Calculated properties

| Compound | Case | Method | Remark | Transition level above valence band of monolayer WSe2 (+2/+1) [eV] |
|---|---|---|---|---|
| O vacancy near the interface of amorphous Al₂O₃ on one-layer WSe₂ | within a-Al₂O₃, 1.7 Å beyond interface 1, first shell of 3 Al | TASK | one site in one model; a metastable level in HSE06; not converged with the cell's size; a lower structure may be missing; the same calculation in HSE06 missed its lab check | 0.13 |